Within HISS, a Si dangling bond (backed by three Si) near the interface of HfO2 on Si(001) (0.7 Å into the Si from interface 2, the lower (001) face of Si against HfO2, total charge 0, reaction: Si• + H2S → Si-SH + H) (remark: one path at one site in one model; the released atom ends up bonded, not free; the reactants have a lower arrangement; not checked against measurements) is found to have an energy of the initial state relative to the neutral dangling bond alone and H2S in the gas of 0.40 eV.